DFT results

Task: estimate the r2SCAN result for MgSbS2I (No. 12).
Answer: mean distance from S to its 4 nearest neighbours 2.698 Å

Q: What does r2SCAN give for the barium magnesium cadmium oxide Ba3MgCd2O6 (No. 5)?
A: The volume is 19 Å³ per atom.